## α-cristobalite SiO2(101) with 4.9 single silanols per nm², band of the Si-O stretch of OH bonded to Hf and Si (one mode per cell) at the reacting site before the step Hf-O-H* + SiMe3(NMe2) → Hf-O-SiMe3* + HNMe2 (earlier: HfCl4 binds at O-H and loses Cl as HCl, then H2O replaces the grafted group's Cl with OH, releasing HCl (three times)), 1.6 nm² cell
PBEsol results
mean length of the stretching bonds: 1.679 Å